Calculated properties

With DFT (r2SCAN), we obtain for hexagonal H2N6Zr7 in P63/mmc, #194 a shear modulus of 146 GPa and a Young's modulus of 363 GPa.
Calculations on orthorhombic BiInSn2 in Pmmn, #59 with r²SCAN+rVV10 yield a density of 8.28 g/cm³, an energy above competing phases of 68 meV/atom, a cohesive energy of 2.98 eV/atom and a states at Fermi level of 0.45 per eV per atom.